rev-vdW-DF2 gives InAl2Se3 in C2/m a hole mass (harmonic mean over directions) of 0.698 m_e.
PET-OMat-S (machine-learned potential) predicts that neutral Cu in an interstitial position in Ba2TiSnO6 in Amm2 (relative to the pure elements, supercell of 30 atoms) has a formation energy of 4.14 eV.
r²SCAN gives Rh3GeBi2 in Cm a lattice constant a of 6.771 Å, a lattice constant b of 11.70 Å and a lattice constant c of 5.757 Å.
BEEF-vdW gives a (0 1 0)-oriented Sc6As2S surface in C2/m (7.4-Å-thick slab) a work function of 3.39 eV.
r²SCAN predicts that Ir4Rh3 in I4/mmm has a lattice constant a of 2.710 Å, a lattice constant c of 26.84 Å, a density of 18.16 g/cm³, a mean distance to the nearest neighbour of 2.701 Å and a shortest distance between two atoms of 2.696 Å.
mBEEF gives La26As13Te11Br2 in P1 (two widely spaced dopants) a density of states within about 0.4 eV of the Fermi level of 0.515 states/eV per atom.
DFT-LDA gives Ni a density of states within about 0.4 eV of the Fermi level of 1.500 states/eV per atom, a spin polarisation near the Fermi level of -69.12 % and a largest spin moment on one atom of 0.619 μB. Experiment gives Ni (Fm-3m) an ordered moment of 0.6 μB (fcc, for Ni, 0 K, neutron diffraction).
PET-MAD-S 1.6 (machine-learned potential) gives OsSbTe in P2_1/c a formation energy of -0.12 eV/atom.
HSE predicts that a 2D form of Pb5S2I6 in C2/m (1 layer thick) has an electron effective mass of 0.39 m_e.
vdW-DF-cx gives a neutral Lu antisite on the Sr site in Sr2LuBiO6 in C2/m (supercell of 30 atoms) (remark: doubtful: the moment doesn't fit the electron count, so bands are partly filled on this k-mesh) a net spin moment of the cell of 0.565 μB and a largest spin moment on one atom of 0.094 μB.
rVV10 gives Se substituting for Te in PdTe in R-3m (1 in 14) a density of states within about 0.4 eV of the Fermi level of 0.566 states/eV per atom.
r²SCAN predicts that a neutral vacancy on the Pt sublattice (next to 4 Mg, 4 Pt and 4 Zr) in Mg2ZrPt3 in P4/mmm (relative to the pure elements, supercell of 24 atoms) has a formation energy of 2.52 eV.
DFT-LDA predicts that RuIr in Pmma has a density of states within about 0.2 eV of the Fermi level of 0.918 states/eV per atom and a mean Fermi velocity of 4.948 10⁵ m/s.
GGA-PBEsol predicts that Co4NiPt4Cu in Cm has a density of 14.96 g/cm³, a mean distance to the nearest neighbour of 2.487 Å, a lattice constant a of 15.85 Å, a lattice constant b of 2.655 Å, a lattice constant c of 6.199 Å and a β of the conventional cell of 104.4 °.
GGA-PBEsol gives a (11-20)-oriented CdZn4S2Te3 surface in R3m (8.3-Å-thick slab) a calculated smallest direct gap of 1.700 eV.
r²SCAN predicts that an As-for-Si substitution in Nb3Si2 in P4/mbm (sublattice concentration 1/12) has a lattice constant a of 6.732 Å, a lattice constant c of 3.521 Å, a mean distance from the doped site to its 9 nearest neighbours of 2.663 Å and a change in volume per atom of 0.463 %.
PET-OMAD-S (machine-learned potential) gives ScNb2B4 in Immm a formation energy of -0.88 eV/atom.
r²SCAN predicts that the (110) surface of CaYPt2 in Fm-3m (4.9 Å film) has a mean distance to the nearest neighbour of 2.803 Å, a distance between the film's outermost nuclei of 3.065 Å and a shortest distance between two atoms of 2.765 Å.
r²SCAN gives a Hf-for-Zr substitution (14-fold site) in Zr5Ga4 in P6_3/mcm (sublattice concentration 1/20) a density of states within about 0.4 eV of the Fermi level of 0.843 states/eV per atom.
MACE-MPA-0 (machine-learned potential) predicts that an As-for-Sb substitution (site 2 of 4) in In3Al2PSb4 in R3m (sublattice concentration 1/16) has a substitution energy of -0.35 eV.
r²SCAN+rVV10 gives La2Ni2Au in Cmmm a formation energy of -0.51 eV/atom.
r²SCAN-L predicts that a neutral Ta antisite on the Pd site (site 4 of 4) in Y2TaPd9 in P4/mmm (relative to the pure elements, supercell of 24 atoms) (remark: doubtful: it includes the strain energy of another functional's geometry) has a formation energy of 2.32 eV.
r²SCAN gives Au2AgSn in P4/mmm a lattice constant a of 3.655 Å and a lattice constant c of 5.778 Å.
r²SCAN+D4 predicts that the (11-20) surface of InGa2AlO6 in R-3 (5.2 Å film) has a surface energy of 1.50 J/m2.